formula  space group  system  theory  remark  result
VTaTiC3  P3m1  -  PBEsol  -  electronic density of states near the Fermi level (within about 0.2 eV) 0.333 states/eV per atom; intraband plasma frequency ωp (isotropic average) 4.580 eV; ωp (basal plane) 4.673 eV; Drude plasma energy ħω_p along the c axis 4.387 eV; mean ρ0 × λ over crystal directions 11.88 10⁻¹⁶ Ω m²; ρ0λ within the basal plane 11.45 10⁻¹⁶ Ω m²
Ta3Sn  Pm-3m, cubic  -  PBE  -  electronic density of states near the Fermi level (within about 0.2 eV) 1.003 states/eV per atom
W3Ge2Si4  Fmm2, orthorhombic  +1.6% biaxial strain in the (010) plane  revPBE  doubtful  electronic density of states near the Fermi level (within about 0.2 eV) 0.143 states/eV per atom
HfWCSi  R3m, rhombohedral  +0.8% biaxial strain in the (0001) plane  PBEsol  -  electronic density of states near the Fermi level (within about 0.2 eV) 0.356 states/eV per atom; average vF 3.801 10⁵ m/s; strain energy Es 1.149 meV per atom; direction-averaged in-plane stress σip (positive for tension) 1.840 GPa
MnCoPt6  P4/mmm, tetragonal  -  LDA  -  electronic density of states near the Fermi level (within about 0.2 eV) 1.368 states/eV per atom; spin polarisation in the vicinity of the Fermi level -26.93 %; highest spin magnetic moment among all atomic sites 3.544 Bohr magnetons
In2GaTe2Se  P3m1, trigonal  -3% biaxial strain in the (0001) plane  PBEsol  -  electronic density of states near the Fermi level (within about 0.2 eV) 0.403 states/eV per atom; direction-averaged in-plane stress σip (positive for tension) -1.840 GPa
TaW4Mo3  Cmmm, orthorhombic  -  revTPSS  -  electronic density of states near the Fermi level (within about 0.2 eV) 0.450 states/eV per atom
SnGe  Cm, monoclinic  -  PBE  -  electronic density of states near the Fermi level (within about 0.2 eV) 0.432 states/eV per atom
Mo3Zr2N5  R-3m, rhombohedral  on the lattice of Hf3Zr2N5  PBE  -  electronic density of states near the Fermi level (within about 0.2 eV) 0.548 states/eV per atom
FeIrNi2  Pmm2, orthorhombic  +1.5% uniaxial strain along [010]  PBE  -  electronic density of states near the Fermi level (within about 0.2 eV) 1.198 states/eV per atom; spin polarisation in the vicinity of the Fermi level -1.91 %; highest spin magnetic moment among all atomic sites 2.864 Bohr magnetons; strain energy Es 1.622 meV per atom; uniaxial stress σ (positive in tension) 2.819 GPa
HfTaN2  P-6m2, hexagonal  -  WC  -  electronic density of states near the Fermi level (within about 0.2 eV) 0.451 states/eV per atom; average vF 3.654 10⁵ m/s
RuIrCuNi  P4mm  on the lattice of RuIrCuAl  PBEsol  -  electronic density of states near the Fermi level (within about 0.2 eV) 1.224 states/eV per atom; average vF 2.501 10⁵ m/s; intraband plasma frequency ωp (isotropic average) 4.638 eV; ωp (basal plane) 5.046 eV; Drude plasma energy ħω_p along the c axis 3.689 eV; mean ρ0 × λ over crystal directions 7.534 10⁻¹⁶ Ω m²